Simulation summary

## Hg2InAlBr4 (space group #8)
DFT-r2SCAN results
K0: 9 GPa

## Pb4PtS4Se (space group #166)
DFT-PBEsol results
K0: 71 GPa

## MgRuGa (space group #63)
MACE-MPA-0 (machine-learned potential) results
K0: 77 GPa

## Mg2PdAl (space group #194)
EAM (force field) results
K0: 61 GPa

## In2Al3As5 (space group #160)
PET-OMat-S (machine-learned potential) results
K0: 58 GPa

## BaSr3AsSe2I (space group #6)
PET-OMat-S+D3(BJ) (machine-learned potential) results
K0: 37 GPa

## Ba3Mg2Zn (space group #123)
PET-OMAD-S (machine-learned potential) results
K0: 19 GPa

## Li2BaCaAs2 (space group #164)
optB88-vdW results
K0: 43 GPa

## RbRhO2 (space group R-3m)
PET-MAD-S 1.6+D3(BJ) (machine-learned potential) results
K0: 133 GPa

## TaRh2Ru (space group P4/mmm)
DFT-PBEsol results
K0: 298 GPa

## Hf2TiAl (space group #123)
MACE-MPA-0 (machine-learned potential) results
K0: 131 GPa

## Pd3Sn2S2 (space group R-3m)
PET-OMat-S (machine-learned potential) results
K0: 67 GPa

## MgZrIrTl (space group #216)
DFT (LDA) results
K0: 148 GPa

## Ni2AuAl (space group P4/mmm)
DFT-HSE06 results
K0: 183 GPa

## AuPd (space group Pmmn)
PET-OMAD-S (machine-learned potential) results
K0: 180 GPa

## Sr3Be3Sb2AsH3 (space group #146)
DFT-PBEsol results
K0: 56 GPa